DFT results

1. reaction MoHCp(CO)3* → MoH(cyclo[CCHCHCHCH])(CO)3* + H* on Mo(110) precovered with 11.4 O per nm², periodic surface cell of 1.75 square nanometres: RPBE//rev-vdW-DF2 (remark: a bond is so stretched that an adsorbate may be little more than its pieces; it may split as it lands; the layer has a lower arrangement that the search missed; the barrier may be far too high, as the path may not begin at the reactant's lowest pose) activation barrier from the adsorbed reactant 2.57 eV
2. Si-substituted α-Ga2O3 (R-3c) ([Si] = 2.6×10²¹ cm⁻³, 6.25% of Ga sites), neutral dopants in a periodic supercell, undoped r2SCAN lattice parameters, without SOC: TASK on r2SCAN geometries (remark: not checked against measurements) theoretical band gap of the undoped host 4.581 eV
3. excess In atom in non-crystalline WO3, midgap Fermi level: r2SCAN (remark: not checked against measurements; a learned potential made the glass) most stable charge state 3 e
4. AlN(0001) under H coverage, neutral P atom on N's site, top layer 75% H-covered, surface cell of 1.00 nm²: HSE06-D3(BJ)//r2SCAN+rVV10 (remark: its k-points omit Γ, so the gap may be too wide) theoretical gap of the thin slab with its surface states (with P in the fourth atomic layer) 4.46 eV, highest occupied level of the slab (with P in the fourth atomic layer, relative to vacuum) -8.53 eV, lowest unoccupied level of the slab (with P in the fourth atomic layer, relative to vacuum) -4.06 eV